the surface step MoBr₄* + SiCl₃* → MoBr₃* + SiBrCl₃* on the silicon-terminated (110) face of Mo₃Si was studied in harmonic transition-state theory on rev-vdW-DF2 (remark: this method missed its lab check on barriers; an adsorbed state has a lower form, perhaps behind a barrier; a lower minimum than the products' lies just after the saddle), where its 300 °C reverse rate constant per site at unit coverages, log10(k/s⁻¹) equals 10.9. Within harmonic transition-state theory on r2SCAN+rVV10//rev-vdW-DF2, the reaction SiI2N(CH3)2* → N(CH3)2* + SiI2* on Si-terminated C49-TiSi2(021) (axes a < c < b) (remark: the same calculation in rev-vdW-DF2 missed its lab check on barriers; an adsorbate has partly split; the saddle has no imaginary mode on a rigid slab; further bonds break past the saddle) is found to have a 300 °C reverse rate constant per site at unit coverages, log10(k/s⁻¹) of 7.3. Within harmonic transition-state theory on rev-vdW-DF2, the reaction Mo((CH3)3CN)(NH2)* → Mo((CH3)3CNH)(NH)* on Mo/N-terminated β-Mo2N(001) (remark: this method missed its lab check on barriers; a much lower path may exist) is found to have a decadic logarithm of the backward rate coefficient in s⁻¹ at 300 °C of -5.0. the elementary step *Al(CH₃)₂ + *MoF₆ → *Al(CH₃)₂F + *MoF₅ on the Mo(111) surface was studied in harmonic transition-state theory on optB88-vdW//rev-vdW-DF2 (remark: the same calculation in rev-vdW-DF2 missed its lab check on barriers), where its 300 °C reverse rate constant per site at unit coverages, log10(k/s⁻¹) equals -8.5. the reaction CH2C(O)CHC(CH2)O* → CH2CCHC(CH2)O* + O* on Si-terminated PtSi(011) (axes b < a < c) was studied in harmonic transition-state theory on optB88-vdW//rev-vdW-DF2 (remark: the same calculation in rev-vdW-DF2 missed its lab check on barriers; the surface itself rearranges; the barrier may be too low, as DFT didn't follow the whole path), where its 300 °C reverse rate constant per site at unit coverages, log10(k/s⁻¹) equals 4.0. the reaction Co(acac)3* → Co(acac)2* + acac* on Si-terminated CoSi2(111) (acac: acetylacetonate) was studied in harmonic transition-state theory on RPBE//rev-vdW-DF2 (remark: DFT didn't follow the whole path), where its 300 °C reverse rate constant per site at unit coverages, log10(k/s⁻¹) equals 6.5 and its log10 of the reactive uptake coefficient per gas-surface collision at T = 300 °C equals -21.7. Within harmonic transition-state theory on r2SCAN+rVV10//rev-vdW-DF2, the reaction H2O* + O* → 2 OH* on Si-terminated MnP-type RhSi(011) (axes b < a < c) (remark: the same calculation in rev-vdW-DF2 missed its lab check on barriers; the barrier may be too low, as DFT didn't follow the whole path) is found to have a 300 °C reverse rate constant per site at unit coverages, log10(k/s⁻¹) of -5.5. the surface step SiCl₃OC(CH₃)(CHC(CH₃)(O))* → SiCl₂OC(CH₃)(CHC(CH₃)(O))* + Cl* on the Si-terminated NiSi₂(111) surface was studied in harmonic transition-state theory on RPBE//rev-vdW-DF2, where its 300 °C reverse rate constant per site at unit coverages, log10(k/s⁻¹) equals -6.0 and its log10 of the reactive uptake coefficient per gas-surface collision at T = 300 °C equals -17.2. the surface reaction SiHOC(CH₃)(CHC(CH₃)(O))_ads → acac_ads + SiH_ads on Ru(101̄5) (acac: acetylacetonate) was studied in harmonic transition-state theory on rev-vdW-DF2 (remark: this method missed its lab check on barriers; the saddle has no imaginary mode on a rigid slab; a lower path, on which other bonds change too, may exist; the barrier may be far too high, as the path may not begin at the reactant's lowest pose; the saddle is mainly another motion than the bond's breaking), where its 300 °C reverse rate constant per site at unit coverages, log10(k/s⁻¹) equals -3.0. the surface reaction SiH₄(ads) + Cl(ads) → SiH₃(ads) + HCl(ads) on Rh(111) bearing 6.0 preadsorbed Cl per nm² (1.01 nm² cell) was studied in harmonic transition-state theory on rev-vdW-DF2 (remark: this method missed its lab check on clean surfaces' barriers; a bond is so stretched that an adsorbate may be little more than its pieces; an adsorbed state may be short-lived), where its 300 °C reverse rate constant per site at unit coverages, log10(k/s⁻¹) equals 6.5. Within harmonic transition-state theory on RPBE//rev-vdW-DF2, the reaction SiH2Cl2* → SiHCl2* + H* on Si-terminated ZrSi2(021) (axes c < a < b) is found to have a 300 °C reverse rate constant per site at unit coverages, log10(k/s⁻¹) of 2.4 and a log10 of the reactive uptake coefficient per gas-surface collision at T = 300 °C of -7.1. the reaction SiClF* → SiF* + Cl* on Si-terminated tetragonal WSi2(112) was studied in harmonic transition-state theory on optB88-vdW//rev-vdW-DF2 (remark: the same calculation in rev-vdW-DF2 missed its lab check on barriers; the surface itself rearranges), where its 300 °C reverse rate constant per site at unit coverages, log10(k/s⁻¹) equals 8.7. Within harmonic transition-state theory on RPBE//rev-vdW-DF2, the reaction P2* → 2 P* on Al-terminated θ-CuAl2(001) is found to have a 300 °C reverse rate constant per site at unit coverages, log10(k/s⁻¹) of -0.6. Within harmonic transition-state theory on optB88-vdW//rev-vdW-DF2, the surface reaction Ti(NH)I₃(ads) → Ti(HI)NI₂(ads) on TiN(100) with N/Ti termination (remark: the same calculation in rev-vdW-DF2 missed its lab check on barriers; a bond is so stretched that an adsorbate may be little more than its pieces) is found to have a decadic logarithm of the backward rate coefficient in s⁻¹ at 300 °C of 10.5. Within harmonic transition-state theory on r2SCAN+rVV10//rev-vdW-DF2, the splitting of surface-bound BO into adsorbed boron and oxygen atoms on Si-terminated TaSi₂(101̄2) (remark: the same calculation in rev-vdW-DF2 missed its lab check on barriers; the surface itself rearranges) is found to have a 300 °C reverse rate constant per site at unit coverages, log10(k/s⁻¹) of 0.2. the reaction [CH3][N]1[SiH]2[N]([CH3])[C]12[CH3]* → cyclo[C(CH3)N(CH3)SiHN(CH3)]* on Ir(111) was studied in harmonic transition-state theory on RPBE//rev-vdW-DF2 (remark: it probably has a faster way to split; further bonds break past the saddle), where its decadic logarithm of the backward rate coefficient in s⁻¹ at 300 °C equals 5.9 and its log10 of the reactive uptake coefficient per gas-surface collision at T = 300 °C equals 0.0. the reaction MoF5* + SiI3* → MoF4* + SiFI3* on Si-terminated tetragonal MoSi2(112) was studied in harmonic transition-state theory on rev-vdW-DF2 (remark: this method missed its lab check on barriers; an adsorbate has partly split; only an estimate, as no saddle converged), where its 300 °C reverse rate constant per site at unit coverages, log10(k/s⁻¹) equals -16.6. Within harmonic transition-state theory on RPBE//rev-vdW-DF2, the reaction Ni(acac)* → Ni* + acac* on Al/Ni-terminated NiAl(110) precovered with 12.8 Al per nm² (0.94 nm² cell, acac: acetylacetonate) (remark: the surface itself rearranges) is found to have a 300 °C reverse rate constant per site at unit coverages, log10(k/s⁻¹) of 5.2. Within harmonic transition-state theory on optB88-vdW//rev-vdW-DF2, CNH* → NH* + C* on Al/Sc-terminated Al₃Sc(111) (remark: the same calculation in rev-vdW-DF2 missed its lab check on barriers; an adsorbed atom has sunk below the surface) is found to have a 300 °C reverse rate constant per site at unit coverages, log10(k/s⁻¹) of -5.3. the elementary step AlH(CH₃)₂Cl* + Ti(CH₃)Cl₂* → Ti(CH₃)₂Cl₂* + AlH(CH₃)Cl* on the Al-terminated (110) surface of γ-TiAl was studied in harmonic transition-state theory on rev-vdW-DF2 (remark: this method missed its lab check on barriers; close to its periodic image, so may depend on the cell's size; a lower path, on which other bonds change too, may exist; the barrier may be far too high, as the path may not begin at the reactant's lowest pose; only an estimate, as no saddle converged), where its 300 °C reverse rate constant per site at unit coverages, log10(k/s⁻¹) equals 3.6. Within harmonic transition-state theory on r2SCAN+rVV10//rev-vdW-DF2, the reaction AlH2(acac)* → AlH(acac)* + H* on Al/Co-terminated CoAl(110) (acac: acetylacetonate) (remark: the same calculation in rev-vdW-DF2 missed its lab check on barriers; the slab's lower magnetic state isn't used) is found to have a 300 °C reverse rate constant per site at unit coverages, log10(k/s⁻¹) of 12.2 and a log10 of the reactive uptake coefficient per gas-surface collision at T = 300 °C of 0.0. the loss of one I atom from adsorbed SiI₂ to the Ni/Si-terminated NiSi(111) surface, leaving SiI* and I* was studied in harmonic transition-state theory on r2SCAN+rVV10//rev-vdW-DF2 (remark: the same calculation in rev-vdW-DF2 missed its lab check on barriers; the saddle has no imaginary mode on a rigid slab; the surface itself rearranges; the barrier may be too low, as DFT didn't follow the whole path), where its 300 °C reverse rate constant per site at unit coverages, log10(k/s⁻¹) equals 4.7 and its log10 of the reactive uptake coefficient per gas-surface collision at T = 300 °C equals 0.0. Within harmonic transition-state theory on RPBE//rev-vdW-DF2, Cl atom transfer from adsorbed Nb(CH₃)₂Cl to the Si-terminated NbSi₂(101̄2) surface, leaving Nb(CH₃)₂* (remark: a bond is so stretched that an adsorbate may be little more than its pieces) is found to have a 300 °C reverse rate constant per site at unit coverages, log10(k/s⁻¹) of 9.6. the surface step Al(CH₃)₃Cl* + RuCl(CO)₃* → Ru(CH₃)Cl(CO)₃* + Al(CH₃)₂Cl* on the aluminum-terminated (100) face of RuAl was studied in harmonic transition-state theory on rev-vdW-DF2 (remark: this method missed its lab check on barriers), where its 300 °C reverse rate constant per site at unit coverages, log10(k/s⁻¹) equals 8.3.